monoclinic Ni₃Pd₂Co₃ (Pm), +2% (001) biaxial strain by r2SCAN+rVV10 -> total magnetic moment per atom 1.1 μ_B/atom
hexagonal Mn₂SeTe (P6̄m2) by PBEsol (remark: not the ground state) -> total magnetic moment per atom 1.9 μ_B/atom
cubic Ni₈Gd₃Sb₄ (Fm3̄m) by PBE+U -> total magnetic moment per atom 1.5 μ_B/atom
orthorhombic Fe₁₀W₂Eu (Immm) by PBE+U -> total magnetic moment per atom 0.9 μ_B/atom
tetragonal MnGa (P4/mmm), cell parameters taken from NiMn by LDA -> total magnetic moment per atom 0.0 μ_B/atom
cubic Ni₃Ti (Pm3̄m), cell parameters taken from TiPt₃ by r2SCAN -> total magnetic moment per atom 0.0 μ_B/atom
Ba2CoCuO6 (P-3m1), -4.5% uniaxial strain along [0001] by PBEsol -> total magnetic moment per atom 0.0 μ_B/atom
rhombohedral Mn₆NbO₁₂ (R3̄) by PBE+U -> total magnetic moment per atom 1.2 μ_B/atom